[LAK + Landauer transport] Σ99 (7 7 10)[1-10] symmetric tilt grain boundary in bcc Mo (remark: the same calculation in r2SCAN missed its lab check): AR = 0.782 fΩ m², average reflection probability R = 47.5 %, Landauer conductance per unit area = 0.6075 ×10¹⁵ S/m²
[LAK + Landauer transport] hcp Ru asymmetric GB, 22°, (10 9̄ 1̄ 7)/(5 1̄1 6 7) (remark: the same calculation in r2SCAN missed its lab check): AR = 0.664 fΩ m², average reflection probability R for electrons incident from the (10 9̄ 1̄ 7) grain = 50.8 %, average reflection probability R for electrons incident from the (5 1̄1 6 7) grain = 52.0 %, Landauer conductance per unit area = 0.7740 ×10¹⁵ S/m²
[LAK + Landauer transport] Si-terminated fluorite CoSi2(111) / MnP-type NiSi(010) junction, bottom-to-top order, 9:4 surface-cell match, maximum strain 2.3%, 14° twist between close-packed rows of successive crystals (remark: the same calculation in r2SCAN missed its lab check on sharp joins of pure metals; an idealized interface): AR = 2.35 fΩ m², mean electron reflectivity (incidence from the lower CoSi₂) = 68.1 %, mean reflection probability, electrons incident from upper NiSi = 53.0 %, Landauer conductance per unit area = 0.2572 ×10¹⁵ S/m²
[LAK + Landauer transport] the C54 TiSi2(001) / 4 atomic planes of bcc Mo(110) / C54 TiSi2(001) junction, listed from the bottom up, matched at 4:11:4 surface cells, strained by up to 2.6%, each crystal's close-packed rows turned from the last one's by 13° then 13°, with a the shortest axis and c the longest (remark: the same calculation in r2SCAN missed its lab check on sharp joins of pure metals; an idealized interface): AR = 2.62 fΩ m², average reflection probability R = 58.4 %, Landauer conductance per unit area = 0.2225 ×10¹⁵ S/m²